According to HSE06, a pair made of substitutional Pt and H in an interstitial position in diamond cubic elemental silicon (Fd-3m, cubic) (charge 0, spin 1/2, about Cs symmetry, nucleus: Si with 3 Si at 2.35 to 2.37 Å and 1 Pt at 2.38 Å, 2.38 Å from the atom with the most spin) (remark: the isotropic part lacks core polarization) has a weakest principal silicon-29 hyperfine coupling of 18.1 MHz, a ²⁹Si principal hyperfine coupling constant (intermediate in magnitude) of 18.9 MHz and a largest-magnitude principal value of the ²⁹Si hyperfine tensor of 19.7 MHz.